Compound & Space group & System & Method & Remark & Result \\
\hline
Nb$_5$W$_3$ & R32 & - & MACE-MPA-0 (machine-learned potential) & - & volume 17.7 Å³ per atom \\
ZnSiPSb & Cc & -0.75% biaxial strain in the (001) plane & r2SCAN+D3(BJ)-ATM & doubtful & mean electronic relative permittivity 12.23; long-wavelength refractive index (mean over directions) 3.497 \\
MnNi & Pmma & on the lattice of MnPt & LDA (VWN) & - & net moment 0.00 μB per atom \\
ordered CaHgSi$_{0.5}$Ge$_{0.5}$ & P-6m2 & - & HSE12+SOC & - & calculated band gap 0.00 eV \\
La$_3$Zn$_3$Si$_2$Ge & R32 & - & r²SCAN & - & density of states within about 0.4 eV of the Fermi level 0.596 states/eV per atom; highest zone-centre vibration of the computed cell 328.0 cm⁻¹; energy of mixing from LaZnSi and LaZnGe in the P-6m2 structure -0.796 meV/atom \\
ordered Zn$_{0.25}$Mg$_{0.75}$S$_{0.75}$Se$_{0.25}$ & R3m & - & HSE & - & calculated smallest direct gap 3.331 eV \\
ordered Ba$_3$In$_2$As$_{0.5}$P$_{3.5}$ & P1 & - & GGA-PBEsol & - & bulk modulus 44 GPa \\
TiIrRhPt & Pmmm & - & PET-OMAD-S (machine-learned potential) & - & bulk modulus 260 GPa \\